Crystal & Symmetry & Case & Method & Remark & Surface energy [J/m2] \\
\hline
V3Cr2 & I4/mmm & (107) surface & DFT-r2SCAN & - & 2.73 \\
MgZr3O & Cmcm & (011) surface & DFT-r2SCAN & - & 1.70 \\
beta-TeI(20$\bar{3}$) slab & - & - & r2SCAN+rVV10 & - & 0.17 \\
HgCd2SeS2 & Cmc21 & (310) surface & r2SCAN+rVV10 & - & 0.42 \\
C$_{6}$H$_{12}$PN$_{3}$(11$\bar{2}$3) slab & R3m & - & DFT-r2SCAN & - & 0.06 \\
Ge1 Li2 Pb1 S4(100) slab & I$\bar{4}$2m & - & DFT-r2SCAN & - & 0.45 \\
Cs1 I3 Mg1(10$\bar{1}$0) slab & P6$_{3}$/mmc & - & DFT-r2SCAN & - & 0.08 \\
Nb5N6 & P63/mcm & (11-23) surface & DFT-r2SCAN & - & 2.14 \\
Bi2 Hg4 Rb3(001) slab & C2/m & - & r2SCAN+rVV10 & - & 0.38 \\
SiTe & Fm-3m & (311) surface & r2SCAN+rVV10 & - & 0.45 \\
Ga6 Ni4 Y1(21$\bar{3}$1) slab & P$\bar{6}$m2 & no spin & DFT-r2SCAN & - & 1.44 \\
La2 Sr1 Te4(100) slab & I$\bar{4}$2d & - & DFT-r2SCAN & - & 0.50 \\
rock-salt PaN(100) slab & - & - & DFT-r2SCAN & - & 1.90 \\
AlB2-type ScB$_{2}$(10$\bar{1}$2) slab & P6/mmm & - & DFT-r2SCAN & - & 3.07 \\
Sc1 Te1(20$\bar{2}$3) slab & P6$_{3}$/mmc & - & DFT-r2SCAN & perhaps lowered by a distortion & 0.69 \\
Ag4 Ge2 Hg1 S7(110) slab & Cc & - & DFT-r2SCAN & - & 0.29 \\
Al1 Ga1 Mn1(102) slab & Amm2 & - & DFT-r2SCAN & - & 1.42 \\
PdZrF6 & Fm-3m & (10-11) surface & DFT-r2SCAN & - & 0.44 \\
Ca1 In1(221) slab & Pm$\bar{3}$m & - & DFT-r2SCAN & perhaps lowered by a distortion & 0.78 \\
Mg3Se2S & P-3m1 & (01-12) surface & DFT-r2SCAN & - & 0.41 \\
C2 Mo1 Th1(102) slab & Pnma & - & DFT-r2SCAN & - & 1.82 \\
In1 Mg1 Sc1(0001) slab & P6$_{3}$/mmc & - & DFT-r2SCAN & - & 1.09 \\
Co1 Ni1(10$\bar{1}$1) slab & P$\bar{6}$m2 & - & DFT-r2SCAN & - & 2.49 \\
Hg1 Te4 Zn3(120) slab & Pmn2$_{1}$ & - & DFT-r2SCAN & - & 0.21 \\
Ga2 N2 Ta1 Ti3(10$\bar{1}$2) slab & P3m1 & - & DFT-r2SCAN & - & 2.03 \\
Al1 Nb1 O4(201) slab & C2/m & - & DFT-r2SCAN & - & 0.56 \\
Ga2 Y1(10$\bar{1}$1) slab & P6/mmm & - & DFT-r2SCAN & - & 1.12 \\
chalcopyrite ZnSnP$_{2}$(101) slab & I$\bar{4}$2d & - & r2SCAN+rVV10 & - & 0.94 \\
Ti4Ni4Si7 & I4/mmm & (110) surface, no spin & DFT-r2SCAN & - & 2.07 \\
Hf1 Mo1 P1(30$\bar{3}$1) slab & P$\bar{6}$2m & - & DFT-r2SCAN & - & 2.55 \\
rock-salt LaSb(100) slab & Fm$\bar{3}$m & - & r2SCAN+rVV10 & - & 0.68 \\
Ba2 Cs2 O3(011) slab & P2$_{1}$/c & - & DFT-r2SCAN & perhaps lowered by a distortion & 0.32 \\